Sn<sub>2</sub>GeSiO<sub>8</sub> (Imm2, #44) | GGA-PBEsol | G<sub>VRH</sub>: 97.57 GPa | Young's modulus (Voigt–Reuss–Hill average): 253.2 GPa
rock-salt scandium mononitride | GGA-PBEsol | length of lattice vector a: 4.472 Å | crystal density: 4.378 g cm⁻³ | average nearest-neighbor distance ⟨d<sub>NN</sub>⟩: 2.236 Å | mean nearest-neighbour (NN) distance of scandium for a coordination number of 6: 2.236 Å [observed: a = 4.51 Å (rock-salt), density = 4.21 g/cm³ (cubic, theoretical density)]
W3MoSe4Te4 (P3m1), neutral W-on-Te antisite (site 2 of 4), 36-atom cell | rev-vdW-DF2 (remark: doubtful) | M<sub>tot</sub> per cell: 0.012 μ_B
CsAgF<sub>3</sub> (I4/mcm, #140) | r²SCAN | D(E) averaged from about 0.2 eV below to about 0.2 eV above E<sub>F</sub>: 0.226 states/eV per atom
CdHgTe<sub>2</sub> (P-4m2, #115) | GGA-PBEsol | crystal density: 6.850 g cm⁻³ | average nearest-neighbor distance ⟨d<sub>NN</sub>⟩: 2.815 Å | mean nearest-neighbour (NN) distance of mercury for a coordination number of 4: 2.822 Å | mean nearest-neighbour (NN) distance of cadmium for a coordination number of 4: 2.813 Å
CeRhAs (Pnma, #62) | LDA | calculated highest occupied to lowest unoccupied eigenvalue gap: 0.000 eV
CoNi<sub>3</sub>Si<sub>8</sub> (Pmmm, #47), Sb<sub>Si</sub> (next to 1 Co and 3 Ni), 1 in 16 | GGA-PBE | length of lattice vector a: 3.886 Å | lattice parameter b: 5.491 Å | lattice parameter c: 7.752 Å | avg. dopant–NN distance (4 neighbors): 2.481 Å | relative change in volume per atom: 4.569 %
BaAg<sub>2</sub>SnSe<sub>4</sub> (I222, #23), (010) face, 7.7 Å film | r2SCAN+rVV10 (remark: doubtful: it includes the strain energy of another functional's geometry) | surface energy per unit area: 0.37 J/m^2
HfTa<sub>3</sub>C<sub>4</sub> (Pm-3m, #221), O<sub>C</sub> (next to 2 Hf and 4 Ta), 1 in 16 | r²SCAN | length of lattice vector a: 4.503 Å | avg. dopant–NN distance (6 neighbors): 2.368 Å | relative change in volume per atom: 0.182 %
SiS2O6 (P21/c) | r²SCAN | cell volume per atom: 12.2 A^3/atom
rhombohedral nickel subsulphide, (0001) face, 7.0 Å film | GGA-PBE | D(E) averaged from about 0.2 eV below to about 0.2 eV above E<sub>F</sub>: 1.177 states/eV per atom
GaAl<sub>2</sub>N<sub>3</sub> (P6<sub>3</sub>mc, #186), Sn<sub>Ga</sub>, 1 in 8 | GGA-PBE | length of lattice vector a: 3.174 Å | lattice parameter c: 15.45 Å | avg. dopant–NN distance (4 neighbors): 2.119 Å | relative change in volume per atom: 2.037 %
Nb<sub>3</sub>WS<sub>3</sub>Se<sub>4</sub>Te (Cm, #8) | r2SCAN+D3(BJ) | D(E) averaged from about 0.4 eV below to about 0.4 eV above E<sub>F</sub>: 0.521 states/eV per atom | ΔE<sub>mix</sub> vs. Cm W<sub>4</sub>S<sub>3</sub>Se<sub>4</sub>Te and Cm Nb<sub>4</sub>S<sub>3</sub>Se<sub>4</sub>Te: -2.296 meV atom⁻¹
Pt<sub>8</sub>In<sub>2</sub>As (P4/mmm, #123), Sn<sub>In</sub>, 1 in 8 | r²SCAN | substitution energy: 0.15 eV
TaNb<sub>3</sub>C<sub>4</sub> (R-3m, #166), (11-20) face, 7.9 Å film | r²SCAN | calculated bandgap energy: 0.00 eV
TiHf<sub>2</sub>NbO<sub>8</sub> (C2/m, #12) | HSEsol | net magnetization: 0.08 μ_B/atom